| Crystal | Space group | Case | Functional | Remark | Result |
|---|---|---|---|---|---|
| LaVOS2 | Pnma | - | r2SCAN | the magnetic order is undecided | magnetic moment 0.40 μB per atom |
| Ba₂FeO₃ | Pnma, orthorhombic | - | r2SCAN+U | - | ΔH_f -2.41 eV/atom |
| Cu₂CrO₅ | C2/c, monoclinic | - | r2SCAN | - | computed band gap 0.42 eV |
| Li₂Mn₃Te₄ | I4̄2m, tetragonal | - | r2SCAN+rVV10 | the magnetic order is undecided | largest local moment 4.34 Bohr magnetons; μ_0M 0.00 T; E(lowest non-FM order) − E(FM) -221.9 meV per magnetic atom |
| Ca₂(CN₂)I₂ | C2/m, monoclinic | - | r2SCAN | - | r2SCAN-calculated ε_inf 3.44 |
| NaScF4 | I41/amd | - | HSE06 | - | computed band gap 7.98 eV |
| KNaSO₄ | Cc, monoclinic | gap: HSE06 | the Bethe-Salpeter equation (on r2SCAN's bands) | - | BSE binding energy of the lowest singlet exciton 1.579 eV; singlet–triplet energy gap ΔE_ST 190.1 meV |
| RbFePdF₆ | P4₂/mmc, tetragonal | - | r2SCAN+U | - | magnetic moment 0.00 μB per atom |
| V₃ReOs₂Be₂ | C2, monoclinic | - | PBE | - | average volume per atom 12.6 A^3/atom |
| cubic Laves phase NbCr₂ | - | - | r2SCAN | - | magnetic moment 0.00 μB per atom |
| EuBeSi | I4₁md, tetragonal | - | r2SCAN | - | modulus of rigidity (G) 37 GPa; tensile modulus 94 GPa |
| RbVO₂ | P2₁2₁2₁, orthorhombic | - | r2SCAN+U | - | transport spin polarization for the optimal current direction 0.0 % |
| Ag3F8 | P-1 | - | HSE06 | - | ΔH_f -1.03 eV/atom |
| VSi₂O₆ | P4₂/mnm, tetragonal | - | PBE | - | bulk modulus B_0 256 GPa |
| NbW2O3 | P4/mmm | - | r2SCAN | - | average volume per atom 11.9 A^3/atom |
| LiBiCr₂O₆ | Imm2, orthorhombic | - | r2SCAN | - | average volume per atom 10.4 A^3/atom |
| tin thiohypodiphosphate | C2/m, monoclinic | - | r2SCAN+rVV10 | - | ΔH_f -0.38 eV/atom |
| Be₂InF₇ | C2/m, monoclinic | - | r2SCAN | - | magnetic moment 0.00 μB per atom |
| CaBe₂N₂ | I4/mcm, tetragonal | - | HSE06 | - | computed band gap 2.78 eV |
| Np₂In₅Bi | Pbam, orthorhombic | - | r2SCAN | - | average volume per atom 26.1 A^3/atom |
| Co₂RhS₄ | Imma, orthorhombic | - | r2SCAN | - | average volume per atom 16.0 A^3/atom |
| LuCuTe₂ | P3m1, trigonal | - | r2SCAN+rVV10 | - | average volume per atom 27.0 A^3/atom |
| Zr₂CuAl₃ | P6₃/mmc, hexagonal | - | r2SCAN | - | ΔH_f -0.56 eV/atom |
| K₂NaPdF₆ | I4/mmm, tetragonal | - | r2SCAN | - | average volume per atom 14.9 A^3/atom |